{"compound": "Mg3Cd2Be2ZnS8", "space_group": "P2", "method": "GGA-PBEsol", "energy of mixing from Mg3Cd2Zn3S8 and Mg3Cd2Be3S8 in the Cmm2 structure [meV/atom]": -7.172}